DFT results

TaBr* → Ta* + Br* on Al-terminated Al$_3$Ta(110) with 2.9 I/nm² precoverage (in-plane cell area 1.4 nm²) was studied in RPBE//rev-vdW-DF2, where its energy of the transition state less that on the clean surface, both relative to the gas equals -0.92 eV.
Within RPBE on r²SCAN geometries, Re solute in OsAl (space group Pm$\bar{3}$m, cubic) (rich limits from the elemental reference phases or the onset of spontaneous vacancy formation, neglecting secondary compound phases) (remark: the same calculation in r2SCAN missed its lab check; this route is in doubt) is found to have an equilibrium activation energy of diffusion by Os vacancies, from its most stable site (Os-rich) of 4.40 eV and an equilibrium activation energy of diffusion by Os vacancies, from its most stable site (Al-rich) of 3.16 eV.
Within rev-vdW-DF2 on r²SCAN+rVV10 geometries, the reaction Si-O + H2S → Si-SH + H-O of one molecule with one Si-O bond in amorphous SiO2 with one OH group to six Si (modelled as Si36O75H6) (lowest found in a search over such bonds) (remark: the same calculation in r2SCAN+rVV10 missed its lab check on reaction energies; the glass is a bond-switching model) is found to have a reaction energy (from the free gas and the empty glass, negative if favourable) of 0.04 eV.
The ($\mathrm{Mg_{Al}}$–$\mathrm{Si_{Al}}$) defect complex in aluminum nitride (charge 0, atom: N with 1 Si at 1.73 Å, 2 Al at 1.89 to 1.91 Å and 1 Mg at 2.07 Å, 1.7 Å from the defect) was studied in DFT (r2SCAN), where its Bader charge of N (ground state) equals -2.35 e and its change in the Bader charge of N (from the perfect crystal) equals 0.05 e.